DFT results

- Cl on O's site in amorphous InGaZnO4 (cooled at 270 K/ps), charge +1, as a chloride ion, with Cl bonded to Ga at 2.21 Å, In at 2.57 Å, In at 2.65 Å: r2SCAN meta-GGA (remark: a learned potential made the glass) highest local vibrational mode frequency of the defect (harmonic, frozen host) 317 cm⁻¹, Bader charge on that Cl atom -0.59 e
- neutral Sc atom interacting with a neutral W atom in vacuum, lowest-energy electronic state found: scalar-relativistic r2SCAN energy of the next electron configuration found above the lowest at 0.9 Å separation 0.40 eV, energy of the next electron configuration found above the lowest at 1.1 Å separation 0.52 eV, energy of the next electron configuration found above the lowest at 1.2 Å separation 0.37 eV, energy of the next electron configuration found above the lowest at 1.4 Å separation 0.94 eV, energy of the next electron configuration found above the lowest at 1.5 Å separation 0.28 eV, energy of the next electron configuration found above the lowest at 1.6 Å separation 0.28 eV
- c-Si, H in an interstitial position next to a Si vacancy, charge +1, C3v symmetry, local vibrational mode: the highest of 2, mainly a stretch of Si-H: HSE06 at r2SCAN's lattice harmonic frequency calculated in the 64-atom host supercell with one k-point 2155 cm⁻¹
- dried a-SiO$_2$ with strained, exposed Si sites and 1.4 free OH/nm², Si2H6 adsorbed, supercell area 1.45 nm², p$_{gas}$ = 10 Pa: transition-state theory on optB88-vdW//r2SCAN+rVV10 (remark: not checked against measurements; a lower, reacted state exists; one patch of a glass that a learned potential made; the slab has a lower form) log10 θ$_{mol}$,eq (fractional, non-reactive) at 250 °C -5.7
- In-Ga-Zn oxide (amorphous, 3:1:2 metal atomic ratio), O atom (bonded to 1 In, 1 Ga and 1 Zn; 2.76 Å from the defect) at an O vacancy holding two H (charge 0; as two H on metals; the missing O was bonded to 4 In; nearest metals In at 1.9 Å, In at 2.2 Å, In at 2.4 Å, In at 2.4 Å and Ga at 3.4 Å): HSE06 on r2SCAN geometries (remark: such values missed their lab check; a learned potential made the glass) nuclear quadrupole coupling constant C_Q of ¹⁷O 4.27 MHz
- O-deficient, In-doped monoclinic HfO$_2$ (P21/c), 6.25% of cation sites holding In and 1.56% of O sites empty for charge neutrality, lattice-matched to the polar phase's (001) plane under -2% biaxial strain, own minimum-energy orientation, cation disorder from a single Hf$_{30}$In$_2$O$_{63}$ SQS: r2SCAN+rVV10 average Bader charge per In atom 2.00 e, average Bader charge per Hf atom 2.71 e, average Bader charge per O atom -1.36 e
- O-vacancy defect in a-In-Ga-Zn-O of metal composition In:Ga:Zn = 3:2:1 (atomic), sample #7, 174 atoms: DD-PBE0 + transition-state theory with r2SCAN prefactors (remark: a learned potential made the glass; not checked against measurements) log10 of the effective defect diffusivity in cm²/s at 100 °C, Fermi level at the conduction band minimum, including trapping at charge 0 -21.5, log10 of the effective defect diffusivity in cm²/s at 200 °C, Fermi level at the conduction band minimum, including trapping at charge 0 -17.0, log10 of the effective defect diffusivity in cm²/s at 300 °C, Fermi level at the conduction band minimum, including trapping at charge 0 -14.1, log10 of the effective defect diffusivity in cm²/s at 400 °C, Fermi level at the conduction band minimum, including trapping at charge 0 -12.1
- N2H4 adsorbed on bare C54-TiSi2(001), coverage 0.64 per nm², intact: RPBE (remark: the thin slab distorts; the surface is metastable, as it has a lower form) shortest bond from adsorbate N to surface Ti 2.28 Å